First-principles data

[PBEsol on HSE06 geometries] wurtzite GaN (P63mc), Mn on Ga's site next to Sn on Ga's site, charge +1, spin 2, about C1 symmetry, nucleus: Ga with 4 N at 1.94 to 1.95 Å, 3.18 Å from the atom with the most spin (remark: the sign means little, as η is near 1): ⁶⁹Ga quadrupolar coupling constant CQ = -4.27 MHz